r2SCAN gives a (11-20)-oriented surface of Ag4CuIn (#156) (4.4 Å thick) an average nearest-neighbor distance ⟨d_NN⟩ of 2.675 Å, a separation of the film's two opposite outermost atomic planes of 3.799 Å and a closest atom–atom distance of 2.338 Å.
HSE06+D3 gives a 2D sheet of MoSeTe (#58) (layer number N = 1) a computed E_g (direct) of 1.838 eV.
HSEsol predicts that the (11-20) surface of La2ZnCrO6 (R-3) (8.3 Å film) has a net spin moment of 0.2 μ_B/atom.
HSE06 gives a (11-20)-oriented surface of CuSr (#166) (8.5 Å thick) a computed bandgap energy of 0.0 eV.
HSE06 gives Mg7Sn (#139) a computed bandgap energy of 0.0 eV.
rSCAN predicts that a neutral Sn vacancy defect (site 3 of 4) in Sn9SrY2 (#123) (24 atoms per supercell) has a DOS near E_F (about ±0.4 eV) of 0.477 states/eV per atom.
r2SCAN+rVV10 predicts that O-site F (site 1 of 3) in ruthenium dioxide (#12) (1 in every 24 substituted) has a DOS near E_F (about ±0.4 eV) of 0.599 states/eV per atom.
PET-OMat-S (machine-learned potential) predicts that ordered CaCd0.25Hg0.75Ge (#121) has a bulk modulus B of 47 GPa.
MS0 gives CuBi3O6 (P2/m) (remark: doubtful) a computed widest band gap in the vicinity of the Fermi level of 0.826 eV.
r2SCAN gives Pd-site Ni in BPd2 (#58) (6.25% Ni-doped) a lattice parameter a of 4.691 Å, a unit cell dimension b of 5.107 Å, a cell parameter along the c axis of 3.132 Å, a mean dopant–neighbour distance over the 3 closest atoms of 1.998 Å and a ΔV/V (per-atom volumes) of -1.436 %.
HSE06 gives a (111)-oriented surface of cesium hexachlorocerate(IV) (#225) (12.2 Å thick) a surface formation energy of 0.0 J/m2.
r2SCAN gives a (010)-oriented surface of CoNiZr2 (#11) (8.0 Å thick) a workfunction of 4.0 eV.
HSE06 predicts that Ag2In2PdSc (#139) has a computed bandgap energy of 0.0 eV.
r2SCAN predicts that Ti3V3C5N (P4/mmm) (remark: doubtful: the cells may be in different spin or electronic states, so their differences needn't come from the stated change) has a DOS near E_F (about ±0.4 eV) of 0.448 states/eV per atom, a spin polarisation near the Fermi level of 13.78 % and a largest atomic spin magnetic moment of 0.661 μB.
HSE06 predicts that a (110)-oriented surface of Pd4Sc5Zn (#123) (4.6 Å thick) has a computed bandgap energy of 0.0 eV.
r2SCAN predicts that a (100)-oriented surface of CaHfIr (#129) (9.0 Å thick) has an average nearest-neighbor distance ⟨d_NN⟩ of 2.701 Å, a separation of the film's two opposite outermost atomic planes of 6.771 Å and a closest atom–atom distance of 2.490 Å.
OFR2 predicts that Al9Cu2Pt4 (#2) has a DOS near E_F (about ±0.4 eV) of 0.215 states/eV per atom.
PBEsol+SOC predicts that FeAs4 (C2/m) has a DOS near E_F (about ±0.2 eV) of 0.091 states/eV per atom.
rMS-RPBEl predicts that the (11-20) surface of IrF3 (R-3c) (12.4 Å film) (remark: doubtful: it includes the strain energy of another functional's geometry) has a surface formation energy of 1.0 J/m2.
LDA gives a (100)-oriented surface of ClKMoO5P (#129) (12.9 Å thick) an E_vac − E_CBM of 4.9 eV.
r2SCAN+rVV10 gives a 2D sheet of MoS3SeSn (#12) (2L) a workfunction of 6.0 eV.
HSE06 predicts that a (110)-oriented surface of AgHfZr (#107) (4.5 Å thick) has a computed bandgap energy of 0.0 eV.
r2SCAN gives the (110) surface of Co2ZnAl3 (P4/mmm) (6.1 Å film) (remark: doubtful) a spin polarisation near the Fermi level of -6.13 %.
SevenNet-l3i5 (machine-learned potential) gives Cs2F6NaTi (#225) (remark: without LO-TO splitting) a maximum zone-center phonon frequency (no LO-TO splitting) of 461 cm^-1.